{"compound": "amorphous-phase InGaZnO4", "system": "O atom (bonded to 2 In and 2 Zn; 3.13 Å from the defect) at an O vacancy holding one H (charge -1; as H on metal; the missing O was bonded to 3 In and 1 Zn; nearest metals Zn at 1.7 Å, In at 2.0 Å, In at 2.3 Å, In at 2.3 Å and Zn at 3.0 Å)", "method": "r2SCAN", "remark": "such values missed their lab check; a learned potential made the glass; it may ionize in a larger cell; metals trap two of the electrons, and in HSE06 such forms are almost never as stable as charge +1", "C_Q (e²qQ/h) of ¹⁷O [MHz]": -3.03, "EFG asymmetry parameter η": 0.47}
{"compound": "amorphous In-Ga-Zn oxide (In:Ga:Zn = 1:2:1)", "system": "O atom (bonded to 2 In and 2 Zn; 3.90 Å from the defect) at an O vacancy holding two H (charge 0; as two H on metals; the missing O was bonded to 1 In, 2 Ga and 1 Zn; nearest metals Zn at 1.9 Å, Ga at 2.0 Å, In at 2.2 Å, Ga at 3.0 Å and Ga at 3.2 Å)", "method": "LAK on r2SCAN geometries", "remark": "such values missed their lab check; a learned potential made the glass; includes a lasting rearrangement of the glass", "C_Q (e²qQ/h) of ¹⁷O [MHz]": -1.70}
{"compound": "amorphous In2O3", "system": "O atom (bonded to 4 In; 3.80 Å from the defect) at interstitial H (charge -1; as H on metal; nearest metals In at 2.0 Å, In at 2.0 Å, In at 2.6 Å, In at 2.8 Å and In at 3.4 Å)", "method": "LAK on r2SCAN geometries", "remark": "such values missed their lab check; a learned potential made the glass; usually not the lowest form at this charge", "C_Q (e²qQ/h) of ¹⁷O [MHz]": 2.57}
{"compound": "amorphous In-Zn mixed oxide with a molar In-to-Zn ratio of 1:3", "system": "O atom (bonded to 1 In and 3 Zn; 3.04 Å from the defect) at interstitial H (charge +1; as a hydroxyl; nearest metals Zn at 2.1 Å, Zn at 2.4 Å, In at 2.6 Å, In at 2.7 Å and Zn at 2.7 Å)", "method": "HSE06 on r2SCAN geometries", "remark": "such values missed their lab check; a learned potential made the glass; includes a lasting rearrangement of the glass; the sign means little, as η is near 1", "C_Q (e²qQ/h) of ¹⁷O [MHz]": 1.25}
{"compound": "amorphous In-Zn mixed oxide with a molar In-to-Zn ratio of 1:2", "system": "O atom (bonded to 1 In and 3 Zn; 3.72 Å from the defect) at an O vacancy (charge +2; the missing O was bonded to 1 In and 3 Zn; nearest metals Zn at 2.0 Å, Zn at 2.2 Å, In at 2.4 Å, Zn at 2.7 Å and Zn at 3.3 Å)", "method": "r2SCAN", "remark": "such values missed their lab check; a learned potential made the glass; includes a lasting rearrangement of the glass", "C_Q (e²qQ/h) of ¹⁷O [MHz]": -2.22, "EFG asymmetry parameter η": 0.83}
{"compound": "amorphous In-Ga mixed oxide with a molar In-to-Ga ratio of 3:1", "system": "O atom (bonded to 2 In and 2 Ga; to 1 In and 2 Ga without the defect; 3.51 Å from the defect) at an O vacancy holding one H (charge +1; as H on metal; the missing O was bonded to 1 In and 2 Ga; nearest metals Ga at 1.8 Å, Ga at 2.2 Å, In at 2.3 Å, In at 3.2 Å and Ga at 3.2 Å)", "method": "r2SCAN", "remark": "such values missed their lab check; a learned potential made the glass", "C_Q (e²qQ/h) of ¹⁷O [MHz]": -2.77, "EFG asymmetry parameter η": 0.57}
{"compound": "amorphous In-Ga-Zn-O (In:Ga:Zn = 2:1:2)", "system": "O atom (bonded to 2 In and 2 Zn; 2.70 Å from the defect) at interstitial H (charge -1; as a hydroxyl; nearest metals Ga at 2.4 Å, Zn at 2.4 Å, Zn at 2.6 Å, Zn at 2.7 Å and Zn at 2.9 Å)", "method": "HSE06 on r2SCAN geometries", "remark": "such values missed their lab check; a learned potential made the glass; metals trap two of the electrons, and in HSE06 such forms are almost never as stable as charge +1; includes a lasting rearrangement of the glass", "C_Q (e²qQ/h) of ¹⁷O [MHz]": 2.04}
{"compound": "amorphous In-Ga-Zn-O (In:Ga:Zn = 2:1:1)", "system": "O atom (bonded to 1 In and 2 Zn at 1.87 to 2.06 Å), undefected host, quenched structure no. 5", "method": "HSE06 on r2SCAN geometries", "remark": "such values missed their lab check; a learned potential made the glass", "C_Q (e²qQ/h) of ¹⁷O [MHz]": 5.31}
{"compound": "amorphous In-Ga-Zn-O (In:Ga:Zn = 1:1:2)", "system": "O atom (bonded to 1 In and 3 Zn; 3.52 Å from the defect) at interstitial H (charge +1; as a hydroxyl; nearest metals Ga at 2.3 Å, Zn at 2.4 Å, Zn at 2.5 Å, Zn at 2.6 Å and In at 3.1 Å)", "method": "LAK on r2SCAN geometries", "remark": "such values missed their lab check; a learned potential made the glass", "C_Q (e²qQ/h) of ¹⁷O [MHz]": 2.17}
{"compound": "amorphous In-Zn mixed oxide with a molar In-to-Zn ratio of 1:1", "system": "O atom (bonded to 3 In and 1 Zn at 2.00 to 2.26 Å), undefected host, quenched structure no. 4", "method": "LAK on r2SCAN geometries", "remark": "such values missed their lab check; a learned potential made the glass", "C_Q (e²qQ/h) of ¹⁷O [MHz]": -1.15}
{"compound": "amorphous In-Ga-Zn-O (In:Ga:Zn = 5:1:3)", "system": "O atom (bonded to 3 In and 1 Zn at 2.02 to 2.20 Å), undefected host, quenched structure no. 3", "method": "r2SCAN", "remark": "such values missed their lab check; a learned potential made the glass", "C_Q (e²qQ/h) of ¹⁷O [MHz]": 2.82, "EFG asymmetry parameter η": 0.26}
{"compound": "amorphous In-Ga oxide (In:Ga = 1:2)", "system": "O atom (bonded to 3 Ga; 1.76 Å from the defect) at interstitial H (charge -1; as a hydroxyl; nearest metals Ga at 2.5 Å, In at 2.6 Å, Ga at 2.7 Å, In at 2.7 Å and In at 3.5 Å)", "method": "HSE06 on r2SCAN geometries", "remark": "such values missed their lab check; a learned potential made the glass; metals trap two of the electrons, and in HSE06 such forms are almost never as stable as charge +1; includes a lasting rearrangement of the glass", "C_Q (e²qQ/h) of ¹⁷O [MHz]": -4.06}
{"compound": "amorphous In-Ga-Zn-O (In:Ga:Zn = 2:2:1)", "system": "O atom (bonded to 1 In, 1 Ga and 1 Zn; 3.23 Å from the defect) at interstitial H (charge +1; as a hydroxyl; nearest metals Ga at 2.3 Å, Ga at 2.5 Å, Ga at 2.6 Å, In at 2.7 Å and In at 3.5 Å)", "method": "LAK on r2SCAN geometries", "remark": "such values missed their lab check; a learned potential made the glass; includes a lasting rearrangement of the glass", "C_Q (e²qQ/h) of ¹⁷O [MHz]": 5.87}
{"compound": "amorphous-phase Ga2O3", "system": "O atom (bonded to 3 Ga at 1.90 to 2.05 Å), undefected host, quenched structure no. 3", "method": "r2SCAN with semicore states", "remark": "such values missed their lab check; a learned potential made the glass", "C_Q (e²qQ/h) of ¹⁷O [MHz]": 3.48}
{"compound": "amorphous In-Ga-Zn-O (In:Ga:Zn = 1:3:6)", "system": "O atom (bonded to 1 In, 1 Ga and 2 Zn; 3.37 Å from the defect) at an O vacancy (charge 0; the missing O was bonded to 1 Ga and 3 Zn; nearest metals Zn at 1.5 Å, Ga at 1.5 Å, Zn at 2.0 Å, Zn at 2.3 Å and Zn at 3.4 Å)", "method": "HSE06 on r2SCAN geometries", "remark": "such values missed their lab check; a learned potential made the glass", "C_Q (e²qQ/h) of ¹⁷O [MHz]": -3.40}
{"compound": "amorphous In-Ga-Zn oxide (In:Ga:Zn = 3:1:2)", "system": "O atom (bonded to 2 In, 1 Ga and 1 Zn at 1.88 to 2.39 Å), defect-free, quenched sample 5", "method": "r2SCAN", "remark": "such values missed their lab check; a learned potential made the glass", "C_Q (e²qQ/h) of ¹⁷O [MHz]": 3.70, "EFG asymmetry parameter η": 0.70}